Calculated properties

At the r2SCAN level, BaPt2Zn9 (I41/amd) shows a reflectance (450 nm) of 57 %, a reflectance (550 nm) of 60 %, a reflectance (633 nm) of 65 % and a reflectance (650 nm) of 65 %.
According to r2SCAN, the 119Sn Mössbauer spectrum of La2Pt4SnSi3 (P-4m2) has an isomer shift against CaSnO3 or SnO2 (Sn) of 1.57 mm/s, a quadrupole splitting (Sn) of 1.15 mm/s, a field gradient Vzz (Sn) of -13.9 ×10²¹ V/m² and a field gradient's asymmetry (Sn) of 0.00.
According to r2SCAN, Pd2ZrAl (P63/mmc) has a plasma frequency of 4.54 eV, a rms Fermi velocity of 4.42 ×10⁵ m/s, a resistivity times mean free path of 11.5 ×10⁻¹⁶ Ω m², a lowest plasma frequency of 3.80 eV, a highest plasma frequency of 4.87 eV and a resistivity times mean free path along best axis of 10.2 ×10⁻¹⁶ Ω m².
At the r2SCAN level, BaMg2(PO4)2 (R-3) shows an electrons per atom (filled shells, Ba 5p) of 6.0, a band centre from the valence band top (filled shells, Ba 5p) of -10.06 eV, an electrons per atom (filled shells, P 3p) of 1.1, a band centre from the valence band top (filled shells, P 3p) of -4.89 eV, an electrons per atom (filled shells, O 2p) of 5.2 and a band centre from the valence band top (filled shells, O 2p) of -2.57 eV.